DFT results

Calculations on orthorhombic Cu2NiO3 (Pmmn) with r2SCAN yield an elongation of the Wulff polyhedron of 1.03, a flatness of the crystal's equilibrium form of 1.591, a Wulff-averaged surface energy of 1.00 J m-2 and an E_f of a 5 nm nanoparticle of -0.770 eV atom⁻¹.

With r2SCAN, we obtain for the (110) surface of ZrAuAl2 (P4/mmm) a γ_surf of 1.79 J m-2.

With r2SCAN, we obtain for Th6Mn23-type Y6Fe23 an incompressibility of 117 GPa.

Calculations on the dilute limit of Ir doping in fluorite-type cobalt disilicide with r2SCAN yield a dilute heat of solution of Ir of -1.41 eV, an iridium solution energy E_sol at saturation of 0.37 eV and a V(cell with one Ir solute) − V(pristine cell) of 8.1 Å³.

With HSE06, we obtain for monoclinic InTa3O9 (P21/m) a calculated minimum direct energy gap of 4.58 eV and a calculated SOC-corrected band gap of 4.49 eV.

Calculations on rhombohedral Ba3Rh7B2 (R-3m) with r2SCAN yield an atomic volume of 17.5 Å³/atom.

With r²SCAN+U, we obtain for triclinic Sc7V9O24 (P1) a formation enthalpy of -3.13 eV atom⁻¹.

With vdW-DF-cx, we obtain for rhombohedral Mg3MoO6 (R3) a total magnetic moment per atom of 0.00 Bohr magnetons per atom.